Simulation summary

At the PBEsol+D3 level, Na4SiGeO6 (Cm) (1 + 1 superlattice) (remark: doubtful: it includes the strain energy of another functional's geometry) shows a formation energy from the elements of -2.12 eV per atom.
At the GGA-PBEsol level, MgCdGe2P4 (R3m) (1 + 1 superlattice) shows a formation energy from the elements of -0.05 eV per atom.
According to GGA-PBEsol, Ti2ZnN (P63/mmc) has a formation energy from the elements of -1.16 eV per atom.
At the HSE level, hexagonal ordered TiMg0.5Zn0.5Ga (P-6m2) (1 + 1 superlattice) shows a formation energy from the elements of -0.24 eV per atom.
According to MACE-MPA-0 (machine-learned potential), cubic TiMnCoGa (F-43m) has a formation energy from the elements of -0.38 eV per atom.
At the r2SCAN+SOC level, monoclinic ordered Zr2Se0.5S0.5 (C2/m) (remark: doubtful: it includes the strain energy of another functional's geometry) shows a formation energy from the elements of -1.13 eV per atom.
According to HSE, Sc2Ag2Cu2InGa (P-4m2) (1 + 1 superlattice) has a formation energy from the elements of -0.34 eV per atom.
According to SOGGA, NiAs-type IrSn (remark: doubtful: it includes the strain energy of another functional's geometry) has a formation energy from the elements of -0.23 eV per atom.
According to GGA-PBEsol, rhombohedral ordered Cd0.5Hg0.5S (R3m) has a formation energy from the elements of -0.40 eV per atom.
According to r²SCAN, rhombohedral Hf2Sc2IrNi2Zn (R-3m) (2 + 2 superlattice) has a formation energy from the elements of -0.61 eV per atom.
At the RPA@r2SCAN level, 1T-PtSe2 (P-3m1) shows a formation energy from the elements of -0.41 eV per atom.
According to DFT-LDA, cubic Ir3Sn (Pm-3m) (remark: doubtful: it includes the strain energy of another functional's geometry) has a formation energy from the elements of 0.08 eV per atom.
According to r²SCAN, hexagonal Rh3Ir (P63/mmc) has a formation energy from the elements of 0.04 eV per atom.
According to r²SCAN, tetragonal ordered Ba2Zn0.5Cd0.5 (P4/mmm) (1 + 1 superlattice) has a formation energy from the elements of -0.21 eV per atom.
According to r²SCAN, monoclinic MgCuAgSnTe4 (P2) (2 + 2 superlattice) has a formation energy from the elements of -0.38 eV per atom.
According to r²SCAN, tetragonal V6PdPt (P-4m2) (2 + 2 superlattice) has a formation energy from the elements of -0.31 eV per atom.